Calculated properties

Compound & Space group & Case & Theory & Remark & Result \\
\hline
CdAsSe3 & R-3 & - & GLLB-SC & - & hole conductivity effective mass (directional harmonic mean) 0.754 m_0 \\
Ge5C & P3m1 & (11-20)-oriented surface, 7.5 Å thick layer & r2SCAN meta-GGA & - & conduction band minimum below the vacuum level 4.53 eV \\
MgSn3O4 & - & sheet & DFT (PBEsol) & doubtful & conduction band minimum below the vacuum level 2.79 eV \\
Ag4Br3Cl & P-43m & - & r2SCAN+D3(BJ) & - & heat of formation -0.52 eV/atom \\